* V_O near the interface of HfO₂/SiO₂ on Si₀.₇₅Ge₀.₂₅(001) pseudomorphically strained to Si, 2.6 Å into the amorphous SiO2 from interface 1, the upper (001) face of Si0.75Ge0.25 against SiO2, total charge 0, reaction: among the atoms of Si-Si + a free H atom, a step that breaks Si-H and forms Si-Si and Si-H: HISS (remark: one path at one site in one model; not checked against measurements) final-state energy relative to the neutral site and a free H atom -2.80 eV